## orthorhombic MgZn<sub>2</sub>S<sub>3</sub> (Imm2), (0 1 0) surface plane, 17.4 Å thick film
WC results
calculated smallest direct gap: 2.448 eV

## cubic LiTcF<sub>6</sub> (Fm-3m), neutral H interstitial (H<sub>i</sub>), 32-atom supercell, referenced to the pure elements
r2SCAN meta-GGA results
remark: doubtful: a missing or small moment may come from starting with too little spin, or none
formation enthalpy: 3.1 eV